1. CoFe intermetallic (Cmmm, no. 65), (010) surface plane, film thickness 12.0 Å: EAM (force field) E_surf 1.77 J/m^2